At the PBEsol on HSE06 geometries level, substitutional Si on the Hf site paired with a N interstitial defect in baddeleyite-type HfO2 (charge +2, spin 1/2, about C1 symmetry, nucleus: Hf with 7 O at 1.99 to 2.26 Å, 3.2 Å from the atom with the most spin) (remark: the isotropic part lacks core polarization) shows an isotropic hyperfine coupling constant of ¹⁷⁷Hf of 6.49 MHz and a dipolar ¹⁷⁷Hf hyperfine coupling constant T (A∥ = a_iso + 2T) of 1.04 MHz.

According to DD-PBE0 on HSE06 geometries, La on Zr's site next to a vacancy of O in HfZrO4 [Pc] (polar orthorhombic phase, Hf and Zr in alternate (001) planes, charge 0, spin 1/2, on the O site with 1 Hf and 2 Zr at a mean 2.11 Å, about C1 symmetry, nucleus: Hf with 7 O at 2.03 to 2.26 Å, 3.51 Å from the atom with the most spin) (remark: the isotropic part lacks core polarization) has an isotropic hyperfine coupling constant of ¹⁷⁷Hf of 22.2 MHz and a dipolar ¹⁷⁷Hf hyperfine coupling constant T (A∥ = a_iso + 2T) of 0.70 MHz.